Calculated properties

Crystal  Case  Theory  Remark  in-plane infrared intensity I_x + I_y per cell [km/mol]
hydroxylated (101) face of α-cristobalite SiO2 with 4.9 OH nm⁻² present as single silanols  band of the Si-O stretch of OH bonded to Si (mixed with the bend of OH bonded to Si; motion of the slab's own bonds; the lower in wavenumber of 2 such; 2 modes per cell) at the reacting site before the step O-SiMe3* + AlMe2(OiPr) → O-AlMe(OiPr)* + SiMe4 (earlier: SiMe3(NMe2) binds at O-H and loses NMe2 as HNMe2), 1.6 nm² supercell  PBEsol  not checked against measurements; rough, from few k-points  140